Simulation summary

crystal & space group & case & theory & remark & ΔE_sub [eV] \\
\hline
chalcopyrite silver indium diselenide & I-42d & vanadium replacing In, 1/8 substitution & DFT (r2SCAN) & - & 0.0 \\
intermetallic BaMg2Ga6 & Immm & Sr replacing Ba (Sr_Ba), 1/4 substitution & PET-MAD-S 1.6 (machine-learned potential) & - & 0.1 \\
CdZn3Se2Te2 & P3m1 & Hg substituting for Cd, 1 in 4 & DFT (LDA) & doubtful: it includes the strain energy of another functional's geometry & 0.5 \\
intermetallic HfPdIn2 & P4/mmm & Zn replacing In (Zn_In), 1/16 substitution & DFT-PBEsol & - & 0.2 \\
CmSe2 & P4/nmm & Te replacing Se (Te_Se) (8-fold site), 1/16 substitution & DFT (LDA) & doubtful: it includes the strain energy of another functional's geometry & 0.6 \\
scandium aluminum nitride Sc2AlN3 & Pmmn & Ga replacing Sc (Ga_Sc) (site 2 of 2), 1/16 substitution & r2SCAN+rVV10+SOC & - & 4.1 \\
rutile VO2 & P42/mnm & Mo substituting for V, 1 in 8 & r2SCAN+rVV10 & - & 1.4 \\
antiperovskite Ti3InN & - & Rh replacing Ti (Rh_Ti), 1/24 substitution & r2SCAN+rVV10 & - & 0.9 \\
alpha-tellurium dioxide & P41212 & Sc replacing Te (Sc_Te), 1/16 substitution & DFT (r2SCAN) & - & -5.0 \\
TaSn2SSe5 & P3m1 & Sb replacing Sn (Sb_Sn) (next to 6 Se), 1/8 substitution & optB88-vdW & doubtful: it includes the strain energy of another functional's geometry & 0.7 \\
intermetallic ScCuGa2 & P4/mmm & Lu replacing Sc (Lu_Sc), 1/8 substitution & DFT (r2SCAN) & - & 0.3 \\
intermetallic Pd5In & R32 & Ag replacing Pd (Ag_Pd) (next to 2 In and 10 Pd), 1/20 substitution & DFT (r2SCAN) & - & 0.1 \\
hexagonal gadolinium indate & - & Ga replacing In (Ga_In), 1/6 substitution & DFT-PBEsol & - & -0.7 \\
intermetallic Au7Zn & Fm-3m & Ag replacing Zn (Ag_Zn), 1/4 substitution & PET-MAD-S 1.6 (machine-learned potential) & - & 0.2 \\
europium platinum silicide EuPt2Si2 & C2/m & As replacing Si (As_Si), 1/12 substitution & PET-OMat-S (machine-learned potential) & - & 0.4 \\
intermetallic BaAgIn6 & P4/mmm & Pt replacing Ag (Pt_Ag), 1/4 substitution & r2SCAN+D3(BJ)-ATM & doubtful & -1.3 \\
cubic perovskite BaNbO3 & - & Na replacing Nb (Na_Nb), 1/8 substitution & rMS-RPBEl & doubtful: it includes the strain energy of another functional's geometry & 0.0 \\
β-strontium disilicide & I41/amd & Zr replacing Sr (Zr_Sr), 1/10 substitution & SOGGA & doubtful: it includes the strain energy of another functional's geometry & 0.5 \\
Pd12Ag3Ga & P4/mmm & Cu substituting for Ag (site 1 of 2), 1 in 6 & DFT-PBEsol & doubtful & -0.1 \\
silver aluminium telluride & I-42d & Mo replacing Ag (Mo_Ag), 1/8 substitution & SevenNet-l3i5+D3(BJ) (machine-learned potential) & - & 3.0 \\
scandium osmium germanide ScOsGe & P-62m & Si replacing Ge (Si_Ge) (next to 6 Os and 3 Sc), 1/9 substitution & MACE-MPA-0 (machine-learned potential) & - & -1.2 \\
titanium tantalum oxide TiTaO4 & Cmm2 & Zr replacing Ti (Zr_Ti) (site 2 of 3), 1/6 substitution & DFT (r2SCAN) & - & -0.5 \\
barium tungsten oxide Ba3W2O9 & R-3c & Gd replacing Ba (Gd_Ba), 1/6 substitution & BEEF-vdW & doubtful: it includes the strain energy of another functional's geometry & 1.3 \\
D019 MoIr3 & - & Sr replacing Mo (Sr_Mo), 1/6 substitution & PET-MAD-S 1.6 (machine-learned potential) & - & 2.8 \\
SrMg9Ag2 & P6/mmm & Pb substituting for Ag, 1 in 12 & DFT-PBEsol & doubtful & 0.2 \\
Hf2TiMoN2 & Amm2 & B substituting for N (next to 4 Hf, 1 Mo and 1 Ti), 1 in 8 & DFT (r2SCAN) & - & 2.5 \\
ordered Sn0.6Si0.4 & Cm & Ge replacing Si (Ge_Si) (next to 1 Si and 3 Sn), 1/12 substitution & DFT (r2SCAN) & - & -0.2 \\
indium germanate & Fd-3m & Sc replacing In (Sc_In), 1/8 substitution & r2SCAN+D3(BJ) & - & -5.0 \\
barium niobium oxide Ba2Nb5O9 & P4/mmm & Au replacing Nb (Au_Nb) (5-fold site), 1/10 substitution & r2SCAN+SOC & doubtful: it includes the strain energy of another functional's geometry & 4.3 \\
intermetallic Mn2CoAl & F-43m & Rh replacing Co (Rh_Co), 1/8 substitution & DFT (r2SCAN) & - & -1.1 \\
wurtz-stannite Ag2CdSiS4 & - & As replacing S (As_S) (site 1 of 3), 1/16 substitution & DFT (r2SCAN) & - & 1.8 \\
intermetallic TaNi6Zn & P-6m2 & Au replacing Zn (Au_Zn), 1/6 substitution & DFT (r2SCAN) & - & 1.1 \\